DFT results

According to r2SCAN+rVV10, HCl-adsorbed MgO(100) (surface density 2.8 HCl nm⁻², no preadsorbed species) (1.41 nm² cell) (remark: a rebuilt layer, which a real surface needn't reach; from a provisional projection) has a mean Cl-Mg ICOHP (added Cl bonded to 2 Mg) of -1.40 eV and a mean Cl-Mg bond order ICOBI (added Cl bonded to 2 Mg) of 0.18.